First-principles data

the study of a defect (r2SCAN, against HSE06's band edges) predicts that interstitial H in marcasite FeS2 (space group Pnnm) has a mid-gap defect formation energy in the most favourable chemical-potential limit of 2.34 eV.